Computed values

Task: estimate the DFT-HSE06 result for the zirconium gold nitride Zr4AuN3 in P63/mmc.
Answer: D(E) averaged from about 0.4 eV below to about 0.4 eV above EF 0.307 states/eV per atom

Q: What does DFT-HSE06 give for CuAl4 intermetallic in R-3m (remark: doubtful: it includes the strain energy of another functional's geometry)?
A: The ΔHf is -0.04 eV atom⁻¹.

Task: estimate the MS1 result for cadmium at the indium position (CdIn) in Ti3Ir4In intermetallic in P4/mmm (1 out of 4) (remark: doubtful: it includes the strain energy of another functional's geometry).
Answer: substitution energy E_sub 0.54 eV

Task: estimate the OFR2 result for copper at the nickel position (CuNi) in zirconium nickel germanide Zr2NiGe2 in C2/m (1 out of 6).
Answer: D(E) averaged from about 0.4 eV below to about 0.4 eV above EF 0.518 states/eV per atom

Q: What does DFT-PBEsol give for Mg3Ru2PtSn3 intermetallic in P-62m (remark: without LO-TO splitting)?
A: The highest phonon wavenumber at q = 0 (without LO–TO splitting) is 324 1/cm.

Q: What does DFT-PBEsol give for K5AuO2Te in P4/mmm?
A: The incompressibility is 25 GPa.

Q: What does DSH give for the scandium indium fluoride Sc2InF7 in Cmmm?
A: The computed largest energy gap near the Fermi level is 6.374 eV and the computed energy of the lowest unoccupied state relative to the highest occupied state is 6.374 eV.

Task: estimate the DFT-r2SCAN result for a neutral scandium-site vacancy (VSc) (site 4 of 4) in Sc9HfAl2 intermetallic in P4/mmm (24 atoms/cell).
Answer: D(E) averaged from about 0.4 eV below to about 0.4 eV above EF 1.212 states/eV per atom